InGaZnO4 (amorphous, low density, 4.75 g/cm³), O atom (bonded to 1 Ga and 3 Zn; 3.85 Å from the defect) at an O vacancy holding two H (charge +2; as one H on metal and a hydroxyl; the missing O was bonded to 2 In and 1 Ga; nearest metals Ga at 1.7 Å, In at 2.0 Å, In at 2.4 Å, Ga at 3.3 Å and Zn at 3.8 Å)
functional: r2SCAN
remark: such values missed their lab check; a learned potential made the glass
¹⁷O QCC (C_Q): -3.18 MHz
EFG tensor asymmetry: 0.20

amorphous multicomponent oxide with In, Ga and Zn cations in a mole ratio of 4:1:1, O atom (bonded to 3 In and 1 Ga; 3.88 Å from the defect) at an O vacancy holding one H (charge -1; as H on metal; the missing O was bonded to 3 In and 1 Ga; nearest metals In at 1.6 Å, In at 1.7 Å, In at 2.5 Å, In at 3.3 Å and In at 3.4 Å)
functional: r2SCAN
remark: such values missed their lab check; a learned potential made the glass; it may ionize in a larger cell; metals trap two of the electrons, and in HSE06 such forms are almost never as stable as charge +1
¹⁷O QCC (C_Q): 4.32 MHz
EFG tensor asymmetry: 0.20

amorphous In-Ga-Zn oxide (In:Ga:Zn = 2:1:1), O atom (bonded to 2 In and 1 Ga; 2.65 Å from the defect) at interstitial H (charge -1; as H on metal; nearest metals Zn at 1.6 Å, In at 2.1 Å, Ga at 2.7 Å, Zn at 2.8 Å and In at 3.2 Å)
functional: HSE06 on r2SCAN geometries
remark: such values missed their lab check; a learned potential made the glass; usually not the lowest form at this charge
¹⁷O QCC (C_Q): 4.15 MHz